Computed values

## MnPd5Bi (P4/mmm), spins 120° spiral
optB86b-vdW results
net magnetic moment μ: 0.00 μB per atom

## Li2C2N2SeS (P1, #1), P1-type order, 67% pairs of dissimilar atoms
r2SCANh results
calculated VBM–CBM gap: 5.31 eV

## CrRu (Pm-3m, #221)
PET-OMat-S (machine-learned potential) results
bulk modulus: 144 GPa

## Rb3KCu2P2 (Pm)
DFT (r2SCAN) results
volume: 28.5 Å³/atom

## Sr2AuAsO6 (C2/m, #12), under biaxial strain of -0.75% in the (010) plane
mBJ results
remark: doubtful
hole effective mass mh* harmonically averaged over directions: 3.117 m₀

## BiSe2 (C2/m, #12), -3.6% uniaxial deformation along [010]
GAM results
calculated smallest valence-to-conduction band gap at the same k-point: 0.818 eV

## Mg6ZnGa2 (P-62m, #189)
SevenNet-l3i5 (machine-learned potential) results
elastic stiffness constant C44: 14.99 GPa
Poisson's ratio from the Hill-averaged bulk and shear moduli: 0.368
speed of sound (longitudinal, polycrystalline): 4.462 km s⁻¹
isotropic aggregate VS: 2.040 km s⁻¹
Debye characteristic temperature from elastic data: 252.1 K

## VCrPt6 (P4/mmm, #123), under biaxial strain of +1.5% in the (001) plane
DFT (r2SCAN) results
density of states within about 0.2 eV of the Fermi energy: 0.983 states/eV per atom
spin polarisation of the electronic states near the Fermi level: 45.80 %
maximum atom-resolved spin moment: 3.407 μB
direction-averaged in-plane stress σip (positive for tension): 4.544 GPa

## TaW5Mo4 (P4/mmm), -1.5% biaxial strain in the (001) plane
DFT (PBEsol) results
volume: 15.4 Å³/atom

## InGa2TeSe2, 2D sheet, +1% in-plane uniaxial strain perpendicular to the shortest lattice vector
SCAN results
remark: doubtful
ionization potential: 5.44 eV

## ordered MgSe0.125Te0.875 (Fmm2, #42), under biaxial strain of +1.5% in the (100) plane
TASK results
remark: doubtful
me*: 0.33 m₀

## Ba3Ag2P4 (C2/m, #12)
WC results
remark: doubtful
density of states within about 0.2 eV of the Fermi energy: 0.324 states/eV per atom

## SrCu2Ga2 (P4/nmm, #129)
PBEsol+U results
density of states within about 0.2 eV of the Fermi energy: 0.487 states/eV per atom

## Ag2InSbSe4 (I-4m2), +0.5% biaxial strain in the (001) plane
hybrid DFT (HSE06) results
calculated VBM–CBM gap: 0.00 eV

## ordered In0.5Al0.5As (P3m1, #156), under biaxial strain of -3% in the (11-20) plane, other dimensions fixed
GW (G₀W₀@r2SCAN) results
calculated VBM–CBM gap: 1.69 eV

## γ-Li3PO4
DFT (r2SCAN) results
longest O bond length in the first coordination shell: 1.547 Å